DFT results

According to HISS, Ta4B7P (space group P6/mmm) (far pair) (remark: doubtful: it includes the strain energy of another functional's geometry) has a pair binding energy (negative = bound) of -1.457 eV.
At the r2SCAN+rVV10 level, RhNiSi<sub>4</sub> (11-20) (space group R-3m) (film 3.9 angstroms in thickness) shows a work function φ of 4.68 eV.